DFT results

hexagonal tin magnesium fluoride SnMg2F6 (space group #189), -0.5% uniaxial strain parallel to [0001]
functional: DFT-LDA
theoretical minimum direct band gap: 3.911 eV

tetragonal lanthanum orthovanadate
functional: ωB97X
theoretical minimum direct band gap: 9.582 eV

tetragonal SrIn2O4 (strontium indium oxide) (space group #139)
functional: DSH
theoretical minimum direct band gap: 3.251 eV
measured: SrIn2O4 (tunnel structure, Pnma): band gap 3.6 eV

tetragonal hafnium zirconium titanium oxide HfZrTiO6 (space group #107)
functional: HSE06 hybrid DFT
theoretical minimum direct band gap: 3.059 eV

monoclinic C2H6Zn (space group #14), under 1 GPa pressure
functional: r2SCAN+D3(BJ)
theoretical minimum direct band gap: 4.846 eV

tetragonal potassium cadmium hydride K2CdH4 (space group #139)
functional: GW (G₀W₀@PBEsol)
theoretical minimum direct band gap: 4.056 eV

chalcopyrite ZnSiAs2 (space group I-42d), -3.6% biaxial strain in the (110) plane
functional: HSEsol
theoretical minimum direct band gap: 1.192 eV
measured: unstrained ZnSiAs2 (chalcopyrite, I-42d): smallest direct gap 2.13 eV (300 K, A transition, pseudodirect material)

hexagonal CuCN (cuprous cyanide) (space group #183), +1.2% (11-20) biaxial strain
functional: DFT (PBEsol)
theoretical minimum direct band gap: 1.364 eV

Zn4S3Te (space group R3m)
functional: HSE06 hybrid DFT
theoretical minimum direct band gap: 1.161 eV

tetragonal copper indium gallium sulfide Cu2InGaS4 (space group #121)
functional: PBE0
theoretical minimum direct band gap: 2.112 eV
median energy of optical transitions: 7.154 eV

orthorhombic SO2 (sulfur(IV) oxide) (space group #41), -1% uniaxial strain parallel to [010]
functional: r2SCAN+D3(BJ)
theoretical minimum direct band gap: 3.619 eV

cubic scandium carbide Sc4C3 (space group #220), +1% (001) biaxial strain
functional: TM
theoretical minimum direct band gap: 0.427 eV